Calculated properties

With r2SCAN with the coupling to phonons, we obtain for Mo2Sc (space group #194) an electronic heat capacity coefficient γel (r2SCAN functional) of 13.20 mJ/(mol K²). Calculations on ReV5Si2 (space group #115) with r2SCAN with the coupling to phonons yield an electronic heat capacity coefficient γel (r2SCAN functional) of 8.24 mJ/(mol K²).